First-principles data

| formula | symmetry | case | method | computed smallest direct gap [eV] | experiment |
|---|---|---|---|---|---|
| GaAlN2 | P3m1 | - | PBE0@PBE | 4.877 | - |
| Sr2HfPbO6 | P4/mmm | - | PBE | 1.002 | - |
| ScGaN2 | P3m1, trigonal | - | LDA | 2.340 | - |
| HfO2 | P-3m1, trigonal | - | HSE06@PBE | 6.757 | HfO2 (phase not stated): smallest direct gap 5.9 eV |
| Mg2Pb3Se5 | I4/mmm, tetragonal | uniaxial [100] strain of +1.6% | optB88-vdW | 0.694 | - |
| Ge3Si7 | R3m, rhombohedral | +1% biaxial strain parallel to (0001) | GFN1-xTB (tight binding) | 1.003 | - |
| ZnTe | F-43m | - | PBE0@PBE | 2.788 | band gap 2.25 eV (sphalerite, at Γ) |
| WMoS3Se | - | ultrathin sheet | PBE0@PBE | 2.865 | - |